First-principles data

| formula | space group | case | functional | result |
|---|---|---|---|---|
| Sn5Pb2Si3 | Imm2 | -0.5% biaxial strain in the (001) plane | PBEsol | V/N 30.7 Å^3/atom |
| MnCu$_{5}$P | P4/mmm | - | MACE-MPA-0 (machine-learned potential) | min. optical phonon freq. at Γ (imag. as negative) 108.7 1/cm |
| FeGaIn | Pmmm | no spin | WC | DOS near E$_{F}$ (about ±0.4 eV) 0.781 states/eV per atom |
| Hf$_{6}$NO | P$\bar{3}$ | -1% biaxial strain in the (0001) plane | PBEsol | V/N 16.7 Å^3/atom |